DFT-r2SCAN gives orthorhombic KCaBr3 in Cmcm (-2.25% (001) biaxial strain) a strain-induced change in total energy of 4.214 meV/atom and a mean in-plane normal stress in the tension-positive convention of -0.965 GPa.
rVV10 predicts that monoclinic ZrSn2S4Se2 in Cm (-0.75% (010) biaxial strain) (remark: without LO-TO splitting) has a highest optical phonon frequency at Γ of 314 cm^-1.
DFT-PBEsol predicts that tetragonal Cs2ZnF4 in I4/mmm has a volume per atom of 18.6 Å³/atom.
DFT-HSE06 predicts that trigonal Pd2In3 in P-3m1 (-1.6% (0001) biaxial strain) (remark: doubtful: the k-mesh, or the interpolation on it, may be too coarse) has a strain-induced change in total energy of 5.140 meV/atom and a mean in-plane normal stress in the tension-positive convention of -2.341 GPa.
PET-OMAD-S (machine-learned potential) gives tetragonal TaV2Mo5 in I4/mmm a Hill shear modulus of 70.54 GPa, a VRH Young's modulus of 191.9 GPa, an elastic constant C11 of 318.9 GPa, an elastic constant C12 of 209.9 GPa, an elastic constant C13 of 154.2 GPa and an elastic constant C33 of 380.9 GPa.
mBEEF gives Ti2MoRu9 in P-3m1 a volume per atom of 13.8 Å³/atom.
DFT-PBEsol gives triclinic MnW2Co3Pt3Ni3 in P-1 (remark: doubtful: it relaxed to a cell whose proportions differ from the given one's by over 8%) a volume per atom of 12.5 Å³/atom.
DFT-r2SCAN predicts that monoclinic Ba2SrCa3Mg6 in C2/m has a calculated electronic band gap of 0.00 eV.
DFT-r2SCAN predicts that LiZrRhGe in F-43m has a volume per atom of 15.1 Å³/atom.
PET-OMAD-S (machine-learned potential) predicts that monoclinic ordered GaAs0.2Sb0.8 in Cm has a ΔEf of -0.15 eV/atom.
DFT-PBEsol predicts that MgScNO in P4/mmm (at 10 GPa) has a lowest Γ-point phonon frequency excluding acoustic modes (imaginary reported as negative) of 262.1 cm^-1, an average κL at 300 K of 39.44 W/m·K, a basal-plane (⊥ c) lattice thermal conductivity at T = 300 K of 40.43 W/m·K, a lattice contribution to the c-axis thermal conductivity at 300 K of 37.45 W/m·K and an average κL at 300 K (isotopically pure) of 41.48 W/m·K.
DFT-r2SCAN gives KCd4Sb3 in P4/mmm a ΔEf of -0.25 eV/atom.